Calculated properties

[r2SCAN ΔSCF on r2SCAN+rVV10 geometries] uncovered (0001) face of cobalt, F atom (bonded to 3 Co of the surface; one of 2 alike) of reacted SF6 (split into F4S (on Co) and 2 × F (on Co)), coverage 1.19 × 10¹⁴ cm⁻² (remark: not checked against measurements; other products may be lower): F 1s CLS vs. S-bonded F in gas-phase SF6 (WF of the adsorbate-free surface added) = -6.03 eV, F 1s XPS shift due to initial-state effects, relative to S-bound F in SF6 vapor, after adding the work function of the surface without adsorbate = -1.77 eV, F 1s final-state shift (screening part only) vs. S-bonded F in SF6(g), after adding the adsorbate-free surface work function = -4.26 eV
[PBEsol ΔSCF on r2SCAN geometries] anatase titania, aluminum substitutional on titanium paired with a fluorine substitutional on oxygen, charge 0, atom: F with 1 Al at 1.91 Å, 2 Ti at 2.09 to 2.26 Å and 1 O at 2.42 Å, part of the defect (remark: such values missed their lab check, which had only other elements): F 1s XPS chemical shift vs. F on the O site (q = +1) = 0.03 eV
[PBEsol ΔSCF on r2SCAN+rVV10 geometries] amorphous HfO2 with 6.7 OH per nm², F atom (bonded to Cl; one of 2 alike) of intact adsorbed ClF3, coverage 0.84 per nm² (remark: not checked against measurements; one small patch, and a learned potential made the glass; at best metastable, as a reacted form is lower; less sure, as electrons probably drifted into a level that the hole pulls down): F 1s BE relative to that of F bound to Cl in ClF3 vapor (1.61 Å from the adjacent heavy atom) = -6.02 eV
[PBEsol ΔSCF on r2SCAN+rVV10 geometries] bare Mo(110), F atom (bonded to Hf) of intact adsorbed HfF4, coverage 0.89 per nm² (remark: not checked against measurements): F 1s CLS vs. Hf-bonded F in gas-phase HfF4 (WF of the adsorbate-free surface added) = -3.24 eV
[r2SCAN ΔSCF on r2SCAN+rVV10 geometries] clean (001)-oriented C54 TiSi2 surface, F atom (bonded to W, and to Ti of the surface; F-W 2.12 Å, F-surface Ti 2.05 Å; one of 2 alike) of intact adsorbed WF6, coverage 0.64 × 10¹⁴ cm⁻² (remark: not checked against measurements; the thin slab distorts; the surface is metastable, as it has a lower form; at best metastable, as a reacted form is lower): F 1s CLS vs. W-bonded F in gas-phase WF6 (WF of the adsorbate-free surface added) = -5.64 eV, F 1s XPS shift due to initial-state effects, relative to W-bound F in WF6 vapor, after adding the work function of the surface without adsorbate = -2.88 eV, F 1s final-state shift (screening part only) vs. W-bonded F in WF6(g), after adding the adsorbate-free surface work function = -2.76 eV
[HSE06 ΔSCF on r2SCAN+rVV10 geometries] pristine monoclinic ZrO2(-111), F atom (bonded to Zr of the surface) of reacted WF6 (split into F5W (on O and Zr) and F (on Zr)), coverage 0.75 × 10¹⁴ cm⁻² (remark: not checked against measurements; other products may be lower): F 1s binding energy shift relative to F bonded to W in gas-phase WF6 = -5.03 eV
[PBEsol ΔSCF on r2SCAN+rVV10 geometries] bare alpha-Al2O3 (0001), F atom (bonded to W; one of 4 alike) of intact adsorbed WF6, coverage 0.73 × 10¹⁴ cm⁻² (remark: not checked against measurements; partly dissociated, with a bond stretched by over 18%; at best metastable, as a reacted form is lower; a bond of the surface opens; less sure, as electrons probably drifted into a level that the hole pulls down): F 1s binding energy shift relative to F bonded to W in gas-phase WF6 = -2.74 eV
[PBEsol ΔSCF on r2SCAN geometries] gallium(III) nitride (GaN), aluminum substitutional on gallium paired with a fluorine substitutional on nitrogen, charge +2, atom: F with 1 Al at 1.88 Å and 3 Ga at 2.31 to 2.41 Å, part of the defect (remark: such values missed their lab check, which had only other elements): F 1s XPS chemical shift vs. F on the N site (q = +2) = 0.43 eV